Lu2PtSi in Amm2, no. 38 / r2SCAN / real part ε1 of the complex permittivity for 633 nm light: 2.0 / absorptive part ε2 of the complex permittivity for 633 nm light: 20